DFT results

## 8H-zinc(II) sulfide, under biaxial strain of -0.5% in the (10-10) plane
LDA results
directionally averaged hole effective mass (harmonic mean): 0.366 mₑ
expt.: unstrained ZnS (phase not stated): hole mass 0.59 m_e

## BaGe6N8 (space group Imm2)
PBEsol results
directionally averaged hole effective mass (harmonic mean): 1.242 mₑ

## cadmium metagermanate (space group R-3c), +2% (0001) biaxial strain, out-of-plane dimension fixed
r2SCAN results
directionally averaged hole effective mass (harmonic mean): 2.061 mₑ
E(ε) − E(0): 13.66 meV atom⁻¹
mean biaxial stress (tension positive): 10.42 GPa

## Ba2O6SnTi (space group Amm2), +1.5% strain along [001], no Poisson relaxation
PBEsol results
remark: doubtful
directionally averaged hole effective mass (harmonic mean): 1.141 mₑ

## STeZn2 (space group P-4m2), under biaxial strain of -2.25% in the (110) plane
PBEsol results
directionally averaged hole effective mass (harmonic mean): 0.232 mₑ
E(ε) − E(0): 6.477 meV atom⁻¹
mean biaxial stress (tension positive): -1.870 GPa

## Br12Cs4GePb3 (space group Im-3m)
LAK results
directionally averaged hole effective mass (harmonic mean): 0.184 mₑ

## AlCdGaTe4 (space group I-4)
LDA results
directionally averaged hole effective mass (harmonic mean): 0.284 mₑ

## La2LuO6Y (space group P3m1), uniaxially strained by +1% along [11-20]
revPBE results
remark: doubtful
directionally averaged hole effective mass (harmonic mean): 3.485 mₑ

## MgSe8Y4Zn (space group F-43m)
PBE results
directionally averaged hole effective mass (harmonic mean): 0.409 mₑ

## Mo4SSeTe6 (space group Pm)
r²SCAN+D3(BJ) results
directionally averaged hole effective mass (harmonic mean): 1.351 mₑ

## Ga3AlO6 (space group R3), +3% biaxial strain in the (0001) plane
PBE results
directionally averaged hole effective mass (harmonic mean): 1.706 mₑ
E(ε) − E(0): 23.13 meV atom⁻¹
mean biaxial stress (tension positive): 12.47 GPa

## Hf3O8Zr (space group Pmm2)
PBEsol results
remark: doubtful
directionally averaged hole effective mass (harmonic mean): 1.259 mₑ